DFT results

## single O vacancy in the near-interface region of an amorphous Al₂O₃/(2̄01)-oriented β-Ga₂O₃ structure, 3-coordinated site (all Al) in amorphous Al₂O₃, 3.4 Å away from interface 2
TASK results
remark: one site in one model; shallow levels aren't counted; a nearby site is lower; a lower state of another sort isn't counted; a lower structure may be missing
stable charge with the Fermi level at the VBM of β-Ga2O3: 2 e
stable charge with the Fermi level at the CBM of β-Ga2O3: 0.00 e